Computed values

aqueous Si-Ge scission with HF$_{2}$⁻ as the etching species (SiH$_{2}$(GeH$_{3}$)-GeH$_{3}$ cluster for SiGe), associative pathway, 6 additional explicit waters, etchant concentration 1 mol/L by ωB97M-V/C-PCM//B3LYP-D4 (remark: this method missed its lab check; the change with temperature is unreliable; rough, as its top isn't a saddle; ωB97M-V's barriers for Ge and SiGe are far above those from measured etch rates) -> log10 of the Eyring rate per bond in s⁻¹ (80 °C, 1 mol/L of etchant) -2.1
coherent, periodic (111) multilayer of perovskite-phase BaTiO$_{3}$ and BaZrO$_{3}$, 2 and 2 cation planes in turn, stress-free, space group Cm, pseudocubic axes a ≤ b ≤ c, single domain at 0 K and fixed strain by r2SCAN+rVV10 with PBEsol's Born charges and ε∞ (remark: this method missed its lab check; functionals disagree on whether it's polar; the cell is polar, so this may be a frozen ferroelectric's response) -> lowest principal static permittivity 88.7, middle principal static permittivity 123, highest principal static permittivity 550
reaction Hf(CH$_{3}$O)* → Hf* + CH$_{3}$O* on Si-terminated HfSi(210) (axes b < c < a) by RPBE//rev-vdW-DF2 (remark: the saddle has no imaginary mode on a rigid slab) -> activation barrier from the adsorbed reactant 1.36 eV
bare (100) face of TiN, surface Ti atom (bonded to 5 N, and to S of the adsorbate; level with the adsorbate-free surface's top heavy atom) beside intact adsorbed COS, coverage 0.86 × 10¹⁴ cm⁻² by PBEsol ΔSCF on r2SCAN+rVV10 geometries (remark: its lab check passed, but had no case like this) -> core-level Ti 2p3/2 binding-energy shift (relative to the substrate's own line) 0.06 eV
non-crystalline In–Ga–Zn oxide with [In]:[Ga]:[Zn] = 1:3:2, O atom (bonded to 2 Ga and 1 Zn; 3.59 Å from the defect) at an O vacancy (charge 0; the missing O was bonded to 1 Ga and 3 Zn; nearest metals Zn at 1.2 Å, Ga at 1.4 Å, Zn at 3.0 Å, Zn at 3.2 Å and Ga at 3.2 Å) by r²SCAN (remark: not checked against measurements; a learned potential made the glass; includes a lasting rearrangement of the glass; with the core hole its sign may differ) -> initial-state O 1s binding-energy shift (relative to its element's mean in the defect-free film) 0.15 eV, initial-state O 1s binding-energy shift (relative to the same atom without the defect) -0.06 eV
In_Si near the a-SiO$_{2}$/a-InGaZnO$_{4}$ interface, at a depth of 2.1 Å in amorphous SiO$_{2}$ from interface 2, 4-fold coordinated by O by HSE (remark: one site in one model) -> net spin moment (charge state 0) 1 μB, length of the In atom's shortest bond, to O (charge state 0) 1.970 Å, intrinsic atomic orbital (IAO) charge of the In atom (charge state 0) 1.34 e, largest Hirshfeld spin of one atom, on O (charge state 0) 0.56 μB
vacuum-separated Hf$_{0.5}$Zr$_{0.5}$O$_{2}$ (101) slab containing 5 cation planes and constructed from the tetragonal structure (space group P42/nmc), (hkl) in the 3.6 × 3.6 × 5.2 Å cell setting, Hf/Zr ordered in alternate planes, 1×2 in-plane supercell, no adsorbates by PBEsol on r2SCAN+rVV10 geometries (remark: not checked against measurements; it may have no barrier to the lower form; only metastable) -> surface energy (mean of both faces) 1.19 J/m², energy relative to the bulk monoclinic (P21/c) phase 441.6 meV per cation, magnitude of the difference between its faces' vacuum levels 0.03 eV
hydroxyl-covered (0001) face of hexagonal La$_{2}$O$_{3}$ with an areal density of 10.0 OH nm⁻², reaction O-H* + InMe3 → O-InMe2* + CH4 (first ligand exchange), A = 1.20 nm² per surface cell by transition-state theory on RPBE//r2SCAN+rVV10 (remark: r2SCAN+rVV10 missed its lab check on barriers) -> log10 of the rate of crossing the barrier in s⁻¹ (from the gas at 1 Torr, per free site, 200 °C) -7.5, log10 of the rate of crossing the barrier in s⁻¹ (from the gas at 1 Torr, per free site, 300 °C) -6.4, log10 of the rate of crossing the barrier in s⁻¹ (from the gas at 1 Torr, per free site, 400 °C) -5.6, log10 of the rate constant of crossing the barrier in s⁻¹ (from the adsorbed state, 100 °C) -0.1, log10 of the rate constant of crossing the barrier in s⁻¹ (from the adsorbed state, 200 °C) 2.5, log10 of the rate constant of crossing the barrier in s⁻¹ (from the adsorbed state, 300 °C) 4.2
β-Ga2O3 in C2/m, Al on Ga's site next to Sn on Ga's site, charge +1, on the Ga site with 6 O at 1.94 to 2.07 Å, atom: Al with 6 O at 1.86 to 2.05 Å, part of the defect by PBEsol ΔSCF on r2SCAN geometries (remark: such values missed their lab check, which had only other elements) -> core-level Al 2p binding-energy shift (relative to Al on Ga's site at charge 0) 0.45 eV
first TS in the aqueous-phase, H$_{3}$PO$_{4}$-promoted hydrolysis of the Si-O bond of SiGe modeled as the cluster Si(GeH$_{3}$)$_{3}$-OH, 3 further explicit waters, etchant at 1 mol/L, associative path; at this point: Si-O forms and 2 H transfers by B3LYP-D4/C-PCM -> Si-O distance (bond to the leaving group) 1.823 Å, magnitude of the imaginary frequency 321 cm-1, Si-O distance (forming bond) 2.520 Å, angle between the forming bond and the bond to the leaving group 176 degrees
hydroxylated monoclinic HfO2(-111), with 2.3 terminal OH and 2.3 bridging OH per nm², F atom (bonded to C, and to Hf of the surface) of intact adsorbed CH3F, coverage 0.76 per nm² by r2SCAN ΔSCF on r2SCAN+rVV10 geometries (remark: not checked against measurements) -> core-level F 1s binding-energy shift (relative to F bonded to C in gaseous CH3F) -0.33 eV, initial-state part of the F 1s shift (relative to F bonded to C in gaseous CH3F) 1.61 eV, final-state (screening) part of the F 1s shift (relative to F bonded to C in gaseous CH3F) -1.94 eV
C in Fd-3m, S on C's site next to interstitial C, charge +1, spin 1/2, about C1 symmetry, nucleus: S with 5 C at 1.65 to 1.78 Å, part of the defect, 2.79 Å from the atom with the most spin by DD-PBE0 on HSE06 geometries -> quadrupole coupling eQVzz/h of ³³S 6.09 MHz, net spin on the atom (in its Voronoi cell) 0.013 electrons
ScF3(100) at its fivefold site, reaction Sc* + 3 F* + CH3COOH(g) → Sc vacancy + ScF2(CH3COO)(g) + HF(g) at a top Sc atom (originally bonded to 5 F), 1.62 nm² cell by HSE06-D3(BJ)//r2SCAN+rVV10 (remark: r2SCAN+rVV10 missed its lab check on which materials etch; includes a rearrangement of the surface; the vacancy's form may be peculiar to r2SCAN+rVV10) -> overall reaction energy per atom removed 5.36 eV
Si(100)-(2×1), with one H on each dimer atom, band of the symmetric Mo-O stretch of O bonded to Mo (one mode per cell) at the reacting site after the step Si-H* + MoO2Cl2 → Si-MoO2Cl* + HCl, 1.2 nm² cell by GGA-PBEsol (remark: not checked against measurements; another conformer than in r2SCAN+rVV10; the product may have lower forms; rough, from few k-points) -> infrared intensity (per cell, summed over both in-plane directions) 140 km/mol
Si diffusion along the coincidence-site-lattice interface between Rh(111) and Ta-terminated WC-structured TaN(0001), 16:13 surface unit cells, twist angle 13.9°, in-plane strain in TaN of 1.5% and 1.5% by GGA-PBEsol (remark: the same calculation in r2SCAN missed its lab check; an idealized interface) -> energy of the substitutional Si above the most stable state of Si there 0.00 eV
reactant complex of the gas-phase protolysis Pt(CH3)2CpCl + HCl → Pt(CH3)CpCl2 + CH4, spin-zero state by ωB97X-D3(BJ) -> Pt-C distance (bond that the reaction breaks) 2.05 Å, Pt-C Mayer bond order (bond that the reaction breaks) 0.94, H-Cl distance (bond that the reaction breaks) 1.31 Å, H-Cl Mayer bond order (bond that the reaction breaks) 0.89, Pt-Cl distance (bond that the reaction forms) 3.96 Å, Pt-Cl Mayer bond order (bond that the reaction forms) 0.05